Simulation summary

Ti6In2CO in No. 225 by r2SCAN => absolute value of eQV_zz/h at the indium nucleus 8.92 MHz, highest nuclear quadrupole resonance frequency of indium 1.48 MHz, principal EFG component Vzz at the C site -0.56 ×10²¹ V/m², ηQ(C) 0.00, principal EFG component Vzz at the O site -1.99 ×10²¹ V/m², ηQ(O) 0.00
SrRu2Zn2B in P4/mmm by r2SCAN => absolute value of eQV_zz/h at the ruthenium nucleus 154 MHz, highest nuclear quadrupole resonance frequency of ruthenium 43.7 MHz, principal EFG component Vzz at the Zn site -0.82 ×10²¹ V/m², ηQ(Zn) 0.00, absolute value of eQV_zz/h at the zinc nucleus 2.42 MHz, highest nuclear quadrupole resonance frequency of zinc 0.726 MHz
Sr4Bi2O (strontium bismuth oxide) in No. 139 by r2SCAN+rVV10 => absolute value of eQV_zz/h at the oxygen nucleus 2.48 MHz, highest nuclear quadrupole resonance frequency of oxygen 0.744 MHz
KHSe3 in P-1 by r2SCAN+rVV10 => absolute value of eQV_zz/h at the hydrogen nucleus 0.110 MHz, highest nuclear quadrupole resonance frequency of hydrogen 0.086 MHz
TiPd2 intermetallic in No. 71 by r2SCAN => absolute value of eQV_zz/h at the palladium nucleus 145 MHz, highest nuclear quadrupole resonance frequency of palladium 41.3 MHz
CaV2O6 (calcium vanadium oxide) in No. 15 by r2SCAN => absolute value of eQV_zz/h at the vanadium nucleus 4.04 MHz, highest nuclear quadrupole resonance frequency of vanadium 0.839 MHz
Ti2NiIr2CuGa2 in P-4m2 by r2SCAN => absolute value of eQV_zz/h at the nickel nucleus 0.658 MHz, highest nuclear quadrupole resonance frequency of nickel 0.334 MHz, principal EFG component Vzz at the Cu site -0.12 ×10²¹ V/m², ηQ(Cu) 0.14, absolute value of eQV_zz/h at the copper nucleus 0.631 MHz, highest nuclear quadrupole resonance frequency of copper 0.316 MHz
anti-Ruddlesden–Popper Ba4As2O in No. 139 by r2SCAN+rVV10 => absolute value of eQV_zz/h at the oxygen nucleus 3.28 MHz, highest nuclear quadrupole resonance frequency of oxygen 0.983 MHz
CeCuNTe in No. 129 by r2SCAN => absolute value of eQV_zz/h at the nitrogen nucleus 0.298 MHz, highest nuclear quadrupole resonance frequency of nitrogen 0.223 MHz, principal EFG component Vzz at the Te site 6.17 ×10²¹ V/m², ηQ(Te) 0.00
ZnGaAlTe3Se in P1 by r2SCAN+rVV10 => absolute value of eQV_zz/h at the gallium nucleus 2.28 MHz, highest nuclear quadrupole resonance frequency of gallium 1.23 MHz, principal EFG component Vzz at the Al site -0.29 ×10²¹ V/m², ηQ(Al) 0.58, absolute value of eQV_zz/h at the aluminum nucleus 1.02 MHz, highest nuclear quadrupole resonance frequency of aluminum 0.288 MHz
C6H11Cl5OZr in No. 2 by r2SCAN+rVV10 => absolute value of eQV_zz/h at the oxygen nucleus 8.73 MHz, highest nuclear quadrupole resonance frequency of oxygen 2.57 MHz
KZnNpS3 (potassium zinc neptunium sulfide) in No. 63 by r2SCAN+rVV10 => absolute value of eQV_zz/h at the zinc nucleus 14.4 MHz, highest nuclear quadrupole resonance frequency of zinc 4.27 MHz
Y8CuGa2 intermetallic in No. 12 by r2SCAN => absolute value of eQV_zz/h at the gallium nucleus 12.9 MHz, highest nuclear quadrupole resonance frequency of gallium 6.58 MHz
CaLaPtZn intermetallic in No. 38 by r2SCAN => absolute value of eQV_zz/h at the lanthanum nucleus 27.0 MHz, highest nuclear quadrupole resonance frequency of lanthanum 5.61 MHz, principal EFG component Vzz at the Zn site 3.74 ×10²¹ V/m², ηQ(Zn) 0.04, absolute value of eQV_zz/h at the zinc nucleus 11.0 MHz, highest nuclear quadrupole resonance frequency of zinc 3.31 MHz
BaMo2O4(PO4)2 in No. 14 by r2SCAN => absolute value of eQV_zz/h at the molybdenum nucleus 5.24 MHz, highest nuclear quadrupole resonance frequency of molybdenum 1.44 MHz, principal EFG component Vzz at the P site -1.81 ×10²¹ V/m², ηQ(P) 0.78
La2Ir3ZnAl4 intermetallic in No. 115 by r2SCAN => absolute value of eQV_zz/h at the zinc nucleus 2.30 MHz, highest nuclear quadrupole resonance frequency of zinc 0.690 MHz